Calculated properties

* beta-Ga2O3 (C2/m), Fe on Ga's site next to interstitial Li, in its lowest form at each charge: DFT-HSE06 (remark: the supercell may bias an open shell's anisotropy; not checked against measurements) ΔE^f (q = +1, E_F = E_v, hydrostatic, ΔV/V_0 = -1.5%) 129 meV, ΔE^f (q = +1, E_F = E_v, hydrostatic, ΔV/V_0 = +1.5%) -122 meV, strain-induced shift in formation energy under -2% in-plane biaxial strain on (001), q = +1, E_F = E_VBM 376 meV, strain-induced shift in formation energy under +2% in-plane biaxial strain on (001), q = +1, E_F = E_VBM -230 meV, change in defect formation energy at -1% strain under uniaxial stress along [100], charge state +1, Fermi level at the VBM 100 meV, change in defect formation energy at +1% strain under uniaxial stress along [100], charge state +1, Fermi level at the VBM -98 meV
* α-Ge, substitutional palladium, lowest-energy configuration for each charge state: DFT-HSE06 (remark: the spin is unsure) ΔE^f (q = -1, E_F = E_v, hydrostatic, ΔV/V_0 = -1.5%) -6 meV, ΔE^f (q = -1, E_F = E_v, hydrostatic, ΔV/V_0 = +1.5%) 3 meV, formation energy relative to the unstrained crystal at -2% biaxial strain in the (001) plane, most stable orientation, defect charge -1, Fermi energy at the valence band edge -331 meV, formation energy relative to the unstrained crystal at +2% biaxial strain in the (001) plane, most stable orientation, defect charge -1, Fermi energy at the valence band edge -384 meV, change in defect formation energy at -1% strain under uniaxial stress along [110] for charge state -1, most favorable orientation, Fermi level at the VBM -122 meV, change in defect formation energy at +1% strain under uniaxial stress along [110] for charge state -1, most favorable orientation, Fermi level at the VBM -140 meV
* 4H-SiC, sulfur dopant on a carbon site paired with a vanadium dopant on a silicon site, lowest-energy configuration for each charge state: DFT-HSE06 (remark: not checked against measurements) ΔE^f (q = +1, E_F = E_v, hydrostatic, ΔV/V_0 = -1.5%) 285 meV, ΔE^f (q = +1, E_F = E_v, hydrostatic, ΔV/V_0 = +1.5%) -279 meV, strain-induced shift in formation energy under -2% in-plane biaxial strain on (001), q = +1, E_F = E_VBM 977 meV, strain-induced shift in formation energy under +2% in-plane biaxial strain on (001), q = +1, E_F = E_VBM -781 meV, change in defect formation energy at -1% strain under uniaxial stress along [100] for charge state +1, most favorable orientation, Fermi level at the VBM 239 meV, change in defect formation energy at +1% strain under uniaxial stress along [100] for charge state +1, most favorable orientation, Fermi level at the VBM -143 meV
* C (Fd-3m), O on C's site next to Sn on C's site, in its lowest form at each charge: DFT-HSE06 ΔE^f (q = +1, E_F = E_v, hydrostatic, ΔV/V_0 = -1.5%) 800 meV, ΔE^f (q = +1, E_F = E_v, hydrostatic, ΔV/V_0 = +1.5%) -783 meV, formation energy relative to the unstrained crystal at -2% biaxial strain in the (001) plane, most stable orientation, defect charge +1, Fermi energy at the valence band edge 1635 meV, formation energy relative to the unstrained crystal at +2% biaxial strain in the (001) plane, most stable orientation, defect charge +1, Fermi energy at the valence band edge -1759 meV, change in defect formation energy at -1% strain under uniaxial stress along [110] for charge state +1, most favorable orientation, Fermi level at the VBM 360 meV, change in defect formation energy at +1% strain under uniaxial stress along [110] for charge state +1, most favorable orientation, Fermi level at the VBM -540 meV
* zinc-blende InP, cadmium dopant on an indium site paired with phosphorus on the indium site, lowest-energy configuration for each charge state: DFT-HSE06 ΔE^f (q = +1, E_F = E_v, hydrostatic, ΔV/V_0 = -1.5%) -105 meV, ΔE^f (q = +1, E_F = E_v, hydrostatic, ΔV/V_0 = +1.5%) 97 meV, formation energy relative to the unstrained crystal at -2% biaxial strain in the (001) plane, most stable orientation, defect charge +1, Fermi energy at the valence band edge -75 meV, formation energy relative to the unstrained crystal at +2% biaxial strain in the (001) plane, most stable orientation, defect charge +1, Fermi energy at the valence band edge 218 meV, change in defect formation energy at -1% strain under uniaxial stress along [110] for charge state +1, most favorable orientation, Fermi level at the VBM 16 meV, change in defect formation energy at +1% strain under uniaxial stress along [110] for charge state +1, most favorable orientation, Fermi level at the VBM 54 meV
* rhombohedral LaAlO3 (R-3c), fluorine dopant on an oxygen site paired with an aluminum vacancy, lowest-energy configuration for each charge state: DFT-HSE06 (remark: rough, as the host's stress is far from linear; not checked against measurements) ΔE^f (q = -2, E_F = E_v, hydrostatic, ΔV/V_0 = -1.5%) 128 meV, ΔE^f (q = -2, E_F = E_v, hydrostatic, ΔV/V_0 = +1.5%) -144 meV, strain-induced shift in formation energy under +2% in-plane biaxial strain on (001), q = -2, E_F = E_VBM -568 meV, change in defect formation energy at -1% strain under uniaxial stress along [100] for charge state -2, most favorable orientation, Fermi level at the VBM -147 meV, change in defect formation energy at +1% strain under uniaxial stress along [100] for charge state -2, most favorable orientation, Fermi level at the VBM -127 meV
* baddeleyite-type HfO2, aluminum dopant on a hafnium site paired with a niobium dopant on a hafnium site, lowest-energy configuration for each charge state: DFT-HSE06 (remark: the supercell may bias an open shell's anisotropy; not checked against measurements) ΔE^f (q = -1, E_F = E_v, hydrostatic, ΔV/V_0 = -1.5%) -105 meV, ΔE^f (q = -1, E_F = E_v, hydrostatic, ΔV/V_0 = +1.5%) 125 meV, strain-induced shift in formation energy under -2% in-plane biaxial strain on (001), q = -1, E_F = E_VBM -416 meV, strain-induced shift in formation energy under +2% in-plane biaxial strain on (001), q = -1, E_F = E_VBM 351 meV, change in defect formation energy at -1% strain under uniaxial stress along [100], charge state -1, Fermi level at the VBM -1 meV, change in defect formation energy at +1% strain under uniaxial stress along [100], charge state -1, Fermi level at the VBM 7 meV
* monoclinic ZrO2, titanium dopant on a zirconium site paired with an yttrium dopant on a zirconium site, lowest-energy configuration for each charge state: DFT-HSE06 (remark: the pair may not be bound; the supercell may bias an open shell's anisotropy; not checked against measurements) ΔE^f (q = -2, E_F = E_v, hydrostatic, ΔV/V_0 = -1.5%) 108 meV, ΔE^f (q = -2, E_F = E_v, hydrostatic, ΔV/V_0 = +1.5%) -78 meV, strain-induced shift in formation energy under -2% in-plane biaxial strain on (001), q = -2, E_F = E_VBM 332 meV, strain-induced shift in formation energy under +2% in-plane biaxial strain on (001), q = -2, E_F = E_VBM -242 meV, change in defect formation energy at -1% strain under uniaxial stress along [100], charge state -2, Fermi level at the VBM 95 meV, change in defect formation energy at +1% strain under uniaxial stress along [100], charge state -2, Fermi level at the VBM -94 meV
* cubic Y2O3, calcium dopant on an yttrium site paired with a germanium dopant on an yttrium site, lowest-energy configuration for each charge state: DFT-HSE06 (remark: the supercell may bias an open shell's anisotropy; not checked against measurements) ΔE^f (q = +1, E_F = E_v, hydrostatic, ΔV/V_0 = -1.5%) -86 meV, ΔE^f (q = +1, E_F = E_v, hydrostatic, ΔV/V_0 = +1.5%) 68 meV, formation energy relative to the unstrained crystal at -2% biaxial strain in the (001) plane, most stable orientation, defect charge +1, Fermi energy at the valence band edge -193 meV, formation energy relative to the unstrained crystal at +2% biaxial strain in the (001) plane, most stable orientation, defect charge +1, Fermi energy at the valence band edge 49 meV, change in defect formation energy at -1% strain under uniaxial stress along [110] for charge state +1, most favorable orientation, Fermi level at the VBM -44 meV, change in defect formation energy at +1% strain under uniaxial stress along [110] for charge state +1, most favorable orientation, Fermi level at the VBM -4 meV
* sphalerite ZnTe, aluminum dopant on a zinc site paired with an aluminum dopant on a zinc site, lowest-energy configuration for each charge state: DFT-HSE06 (remark: not checked against measurements) formation energy relative to the unstrained crystal at -1.5% hydrostatic volume strain, defect charge 0 25 meV, formation energy relative to the unstrained crystal at +1.5% hydrostatic volume strain, defect charge 0 -30 meV, ΔE_f at -2% biaxial strain in the (001) plane, lowest-energy defect orientation, q = 0 -18 meV, ΔE_f at +2% biaxial strain in the (001) plane, lowest-energy defect orientation, q = 0 -59 meV, change in defect formation energy at -1% strain under uniaxial stress along [110] for charge state 0, most favorable orientation -12 meV, change in defect formation energy at +1% strain under uniaxial stress along [110] for charge state 0, most favorable orientation -32 meV
* wurtzite GaN, boron dopant on a gallium site paired with a gallium vacancy, lowest-energy configuration for each charge state: DFT-HSE06 (remark: not checked against measurements) ΔE^f (q = -2, E_F = E_v, hydrostatic, ΔV/V_0 = -1.5%) -184 meV, ΔE^f (q = -2, E_F = E_v, hydrostatic, ΔV/V_0 = +1.5%) 160 meV, strain-induced shift in formation energy under -2% in-plane biaxial strain on (001), q = -2, E_F = E_VBM -523 meV, strain-induced shift in formation energy under +2% in-plane biaxial strain on (001), q = -2, E_F = E_VBM 43 meV, change in defect formation energy at -1% strain under uniaxial stress along [100] for charge state -2, most favorable orientation, Fermi level at the VBM -175 meV, change in defect formation energy at +1% strain under uniaxial stress along [100] for charge state -2, most favorable orientation, Fermi level at the VBM -43 meV
* sphalerite (ZnS), silver dopant on a zinc site paired with a zinc vacancy, lowest-energy configuration for each charge state: DFT-HSE06 (remark: not checked against measurements) ΔE^f (q = -1, E_F = E_v, hydrostatic, ΔV/V_0 = -1.5%) 22 meV, ΔE^f (q = -1, E_F = E_v, hydrostatic, ΔV/V_0 = +1.5%) -43 meV, formation energy relative to the unstrained crystal at +2% biaxial strain in the (001) plane, most stable orientation, defect charge -1, Fermi energy at the valence band edge -225 meV, change in defect formation energy at -1% strain under uniaxial stress along [110] for charge state -1, most favorable orientation, Fermi level at the VBM -112 meV, change in defect formation energy at +1% strain under uniaxial stress along [110] for charge state -1, most favorable orientation, Fermi level at the VBM -68 meV
* rock-salt ZrN (Fm-3m), Co on Zr's site: DFT-PBEsol (remark: not checked against measurements) hydrostatic strain-induced shift in formation energy at ΔV/V = -1.5% -98 meV, hydrostatic strain-induced shift in formation energy at ΔV/V = +1.5% 90 meV, change in defect formation energy at -2% biaxial strain in the (001) plane -266 meV, change in defect formation energy at +2% biaxial strain in the (001) plane 144 meV, ΔE_f at -1% strain under uniaxial stress along [100] -52 meV, ΔE_f at +1% strain under uniaxial stress along [100] 34 meV
* zinc-blende AlAs, silicon dopant on an aluminum site paired with an arsenic vacancy, lowest-energy configuration for each charge state: DFT-HSE06 (remark: not checked against measurements) ΔE^f (q = -1, E_F = E_v, hydrostatic, ΔV/V_0 = -1.5%) -209 meV, ΔE^f (q = -1, E_F = E_v, hydrostatic, ΔV/V_0 = +1.5%) 179 meV, formation energy relative to the unstrained crystal at +2% biaxial strain in the (001) plane, most stable orientation, defect charge -1, Fermi energy at the valence band edge 22 meV, change in defect formation energy at -1% strain under uniaxial stress along [110] for charge state -1, most favorable orientation, Fermi level at the VBM -214 meV, change in defect formation energy at +1% strain under uniaxial stress along [110] for charge state -1, most favorable orientation, Fermi level at the VBM -42 meV
* rutile GeO2 (P42/mnm), Pt on Ge's site, in its lowest form at each charge: DFT-HSE06 (remark: the supercell may bias an open shell's anisotropy; not checked against measurements) ΔE^f (q = +1, E_F = E_v, hydrostatic, ΔV/V_0 = -1.5%) 101 meV, ΔE^f (q = +1, E_F = E_v, hydrostatic, ΔV/V_0 = +1.5%) -96 meV, strain-induced shift in formation energy under -2% in-plane biaxial strain on (001), q = +1, E_F = E_VBM 58 meV, change in defect formation energy at -1% strain under uniaxial stress along [100], charge state +1, Fermi level at the VBM -2 meV, change in defect formation energy at +1% strain under uniaxial stress along [100], charge state +1, Fermi level at the VBM -14 meV
* ordered Hf0.5Zr0.5O2 (Pc), nitrogen dopant on an oxygen site paired with a strontium dopant on a hafnium site, ordered alloy, lowest-energy configuration for each charge state: DFT-HSE06 (remark: the supercell may bias an open shell's anisotropy; not checked against measurements) ΔE^f (q = +2, E_F = E_v, hydrostatic, ΔV/V_0 = -1.5%) 359 meV, ΔE^f (q = +2, E_F = E_v, hydrostatic, ΔV/V_0 = +1.5%) -378 meV, strain-induced shift in formation energy under -2% in-plane biaxial strain on (001), q = +2, E_F = E_VBM 514 meV, strain-induced shift in formation energy under +2% in-plane biaxial strain on (001), q = +2, E_F = E_VBM -585 meV, change in defect formation energy at -1% strain under uniaxial stress along [100], charge state +2, Fermi level at the VBM 176 meV, change in defect formation energy at +1% strain under uniaxial stress along [100], charge state +2, Fermi level at the VBM -177 meV